| Formula | Symmetry | Theory | Remark | Result |
|---|---|---|---|---|
| ordered Mg0.5Hg0.5Te | P3m1 | DFT (PBEsol) | doubtful: the gap is so narrow that the bands may be inverted | harmonic average of the effective mass of holes over crystal directions 0.114 mₑ |
| AgAlSiSe4 | I-4 | SCAN | - | harmonic average of the effective mass of holes over crystal directions 0.921 mₑ |
| SrCaBi4O8 | Cm | rVV10 | doubtful | harmonic average of the effective mass of holes over crystal directions 2.264 mₑ |
| Cu2PbGeCl6 | R-3 | r2SCAN+rVV10 | - | harmonic average of the effective mass of holes over crystal directions 1.837 mₑ |
| LuBiO2I2 | P4mm | optB88-vdW | - | harmonic average of the effective mass of holes over crystal directions 0.682 mₑ; shear modulus (VRH average) 21.38 GPa; isotropic Young's modulus in the Voigt–Reuss–Hill (VRH) scheme 53.30 GPa; elastic tensor component C11 113.5 GPa; elastic tensor component C12 34.83 GPa |
| LaHfSbO6 | P312 | AM05 | doubtful | harmonic average of the effective mass of holes over crystal directions 3.531 mₑ |
| HgGaAlSeTe3 | P1 | mBEEF | - | harmonic average of the effective mass of holes over crystal directions 0.345 mₑ |
| RbMg4P3 | P4/mmm | r2SCAN meta-GGA | - | harmonic average of the effective mass of holes over crystal directions 0.878 mₑ |